When diffusion of Mo along the fcc Ir Σ5 (210)[001] symmetric tilt GB is calculated with RPBE (remark: the same calculation in r2SCAN missed its lab check), the energy of the segregated solute minus that at its most stable site in bulk Ir is -0.08 eV.